At the r2SCAN level, germanium monotelluride (GeTe) in P4/m, tetragonal shows an a-axis length of 11.40 Å, a c lattice constant of 4.010 Å, a density of 5.106 g/cm^3, a mean nearest-neighbour distance of 2.730 Å and a shortest interatomic distance of 2.717 Å. When GeTe (R3m) is measured, the density is 6.14 g/cm³. According to r2SCAN, a silicon-on-gallium substitution in Ti2Ga in I4/mmm, tetragonal (1 in every 9 substituted) has an a-axis length of 3.205 Å, a c lattice constant of 9.383 Å, an average of the 8 shortest interatomic distances from the doping site of 2.719 Å and a change in cell volume per atom of -0.680 %. According to PBEsol, Sr3Zn2Sn4 in C2/m, monoclinic has an a-axis length of 11.96 Å, a lattice parameter b of 4.658 Å and a c lattice constant of 9.028 Å. At the r2SCAN level, a sodium-on-lithium substitution (next to 4 Li and 4 Si) in Li2MgSi in F-43m, cubic (1 in every 32 substituted) shows an a-axis length of 6.386 Å, an average of the 8 shortest interatomic distances from the doping site of 2.846 Å and a change in cell volume per atom of 1.152 %.